Na2SnBr4 (Cmmm, #65), neutral Sn self-interstitial, 28-atom cell, from the pure elements / PBEsol / formation energy 1.96 eV
NbAlC (P4/nmm, #129) / HSE06 / density of states within about 0.4 eV of the Fermi level 0.380 states/eV per atom
TiCoAl4 (Amm2), neutral Al-on-Co antisite, 36-atom cell, from the pure elements / r2SCAN+rVV10 / formation energy 0.52 eV
La6Sn2NO (Fm-3m, #225), F at the O position, 1 in 4 / PBEsol / density of states within about 0.4 eV of the Fermi level 0.808 states/eV per atom
ordered PdGe0.5Si0.5 (P2_1, #4) / HSE06 / computed band gap 0.00 eV
ordered MoS0.5Te1.5 (C2/m, #12), two-dimensional (2D) nanosheet, 3 layers / r2SCAN+rVV10 (remark: doubtful) / electron affinity 4.37 eV
ordered CuGa2S3I0.5Br0.5 (P1, #1) / PET-OMAD-S (machine-learned potential) / shear modulus (Hill average) 25.31 GPa / Young's modulus (Hill average) 64.12 GPa / highest zone-centre vibration of the computed cell 354.1 cm⁻¹ / energy of mixing from CuGa2S3Br and CuGa2S3I in the Cm structure -0.234 meV/atom / Poisson's ratio (Hill average) 0.267 / longitudinal speed of sound in a polycrystal 4.229 km/s
Ni2B (dinickel boride) (Pnma, #62) / HSE12 / density of states within about 0.4 eV of the Fermi level 0.332 states/eV per atom
LaPt2SnP (P4/nmm, #129) / PET-OMat-S (machine-learned potential) (remark: without LO-TO splitting) / highest zone-center phonon 301 cm⁻¹
L12 VCo3, Ag at the Co position, 1 in 24 / optPBE-vdW / density of states within about 0.4 eV of the Fermi level 1.053 states/eV per atom
TiSn2PtSe8 (P1, #1), neutral Se self-interstitial, 24-atom cell, from the pure elements / PET-OMAD-S (machine-learned potential) (remark: doubtful: it includes the strain energy of another functional's geometry) / formation energy 0.33 eV
CoNiCu2(11-20) slab (P-6m2, #187), 7.4 Å film / PBEsol / density of states within about 0.2 eV of the Fermi level 0.957 states/eV per atom / spin polarisation near the Fermi level -63.86 % / largest spin moment on one atom 1.802 μB
AuAg (P-3m1), neutral Ar interstitial, 36-atom cell, Au-rich / N12 (remark: doubtful: it includes the strain energy of another functional's geometry) / formation energy 7.12 eV
LiAuP2 (C2/m), (010) surface, 8.0 Å film / PBEsol / work function 4.98 eV
MnNi5, (10-10) film, about 7 Å thick ({11-20} on the underlying hexagonal axes) / PBEsol+DMFT / largest lasting moment of a d shell in the paramagnet 3.534 μB / largest instantaneous moment of a d shell 3.686 μB
BaBi2Al2O7 (R32, #155), As at the Bi position, 1 in 8 / HISS / computed widest gap near the Fermi level 4.972 eV / computed gap between filled and empty levels 4.972 eV
IrRh(001) slab (Pmmn, #59), 10.8 Å film / r2SCAN+SOC / density of states within about 0.2 eV of the Fermi level 1.254 states/eV per atom
VPt2SSe5, neutral Pt vacancy (next to 6 Se) in a sheet, 27-atom cell / PBEsol (remark: doubtful) / work function 4.87 eV
ordered PbS0.5Se0.25Te0.25 (Pm, #6), neutral Te vacancy, 32-atom cell, from the pure elements / r2SCAN+rVV10 / formation energy 1.86 eV
In3Ga2AlSb6 (P2, #3), neutral O interstitial defect, 24-atom cell, from the pure elements / HSE06 (remark: doubtful: it includes the strain energy of another functional's geometry) / formation energy -1.98 eV
PdAu (Pmma) / r2SCAN / density of states within about 0.4 eV of the Fermi level 0.816 states/eV per atom
ordered BaTa0.5Nb0.5O3 (Fm-3m, #225), Fe at the Ta position, 1 in 4 / optB88-vdW (remark: doubtful) / density of states within about 0.4 eV of the Fermi level 0.255 states/eV per atom / net spin moment of the cell 2.327 μB
AgCu9(010) slab (C2/m, #12), 3.6 Å film / HSE06 (remark: doubtful: it includes the strain energy of another functional's geometry) / surface energy 1.31 J/m²
MgTiCu4 (P4/mmm, #123), neutral antisite Mg on the Ti sublattice, 24-atom cell / r2SCAN / density of states within about 0.4 eV of the Fermi level 0.451 states/eV per atom / spin polarisation near the Fermi level 9.12 % / largest spin moment on one atom 0.518 μB
Ga4N2PAs (Pm, #6), neutral P vacancy, 32-atom cell, from the pure elements / PBEsol / formation energy 0.62 eV
GaTe (gallium telluride) (R-3m, #166) / HSE06+D3(BJ) / computed band gap 0.54 eV; vs observed: GaTe (layered, C2/m): band gap 1.8 eV (0 K)
B2NP(100) slab (P-4m2, #115), 4.3 Å film / r2SCAN / work function 5.67 eV
C40 TiSi2 (P6222) / LDA / density of states within about 0.4 eV of the Fermi level 0.434 states/eV per atom
Cu2CdSiS3Se (Cm), As substituting for S (site 1 of 2), 1 in 12 / PBEsol / computed widest gap near the Fermi level 0.671 eV / computed gap between filled and empty levels 0.000 eV
AuSi7C8 (Cm, #8), close pair / PBEsol / computed widest gap near the Fermi level 0.581 eV / computed gap between filled and empty levels 0.000 eV
Th2N2S (P-3m1, #164), As at the S position, 1 in 6 / HSE06 / computed widest gap near the Fermi level 1.934 eV / computed gap between filled and empty levels 0.251 eV / net spin moment of the cell 1 μB / largest spin moment on one atom 0.276 μB
ZnSnPSb (I2_12_12_1, #24), In at the Sn position, 1 in 8 / PBEsol / substitution energy -0.09 eV